First-principles data

HISS run on Sr₃Ca₅As₄ (strontium calcium arsenide) in C2, #5, shear strain of +1.12% between the [010] and [001] directions finished: strain energy = -0.995 meV per atom, shear stress = 0.162 GPa
DFT-PBEsol run on BeSeTeZn in Pmm2, #25, +1.2% axial strain in the [001] direction finished: strain energy = 0.599 meV per atom, uniaxial normal stress (compression negative) = 0.766 GPa
PET-OMat-S (machine-learned potential) run on scheelite-type YVO4 in I41/a, +2% uniaxial strain along [001] finished: strain energy = 2.017 meV per atom, uniaxial normal stress (compression negative) = 2.639 GPa
DFT-PBEsol run on Al₂AsSb in R3m, #160, +3% uniaxial deformation along [0001], cell otherwise fixed finished: strain energy = 8.441 meV per atom, uniaxial normal stress (compression negative) = 3.436 GPa
PET-OMat-S (machine-learned potential) run on Ga₃VO₇ (gallium vanadium oxide) in R3m, #160, (11-20)-plane biaxial strain: +2% finished: strain energy = 6.380 meV per atom, mean in-plane stress σ_∥ (positive = tensile) = 4.092 GPa
r²SCAN+D4 run on CuPS₃ in P4₂/mnm, #136, +3.6% axial strain in the [001] direction finished: strain energy = 5.154 meV per atom, uniaxial normal stress (compression negative) = 2.343 GPa
vdW-DF-cx run on As₄Be₂SiSn in I-4, #82, (110)-plane biaxial strain: +1.6% finished: strain energy = 5.114 meV per atom, mean in-plane stress σ_∥ (positive = tensile) = 2.463 GPa
vdW-DF run on Al₂S₃ (aluminum sulfide) in C2/m, #12, (001)-plane biaxial strain: -3% finished: strain energy = 16.31 meV per atom, mean in-plane stress σ_∥ (positive = tensile) = -3.826 GPa
DFT-PBEsol run on C₄Si₃Ti in Amm2, #38, (001)-plane biaxial strain: +2% finished: strain energy = 8.620 meV per atom, mean in-plane stress σ_∥ (positive = tensile) = 6.201 GPa
DFT (LDA) run on zinc-blende InSb in F-43m, +4.5% biaxial strain in the (111) plane, other dimensions held finished: strain energy = 42.40 meV per atom, mean in-plane stress σ_∥ (positive = tensile) = 4.016 GPa
PET-OMat-S (machine-learned potential) run on V-Ni compound VNi₅ in C2/m, #12, +0.5% axial strain in the [001] direction finished: strain energy = 0.195 meV per atom, uniaxial normal stress (compression negative) = 1.142 GPa
PBEsol+D3 run on AsB₂Sb in P-4m2, #115, -2.25% axial strain in the [001] direction finished: strain energy = 4.828 meV per atom, uniaxial normal stress (compression negative) = -4.327 GPa